Computed values

DFT (PBE) predicts that a sheet of SnGeSe2 (remark: doubtful) has a conduction band minimum below the vacuum level of 3.32 eV.

DFT (r2SCAN) predicts that a (100) film of Pd2InSb (about 8 Å thick (on the ordered crystal's own axes)) has a workfunction of 4.48 eV.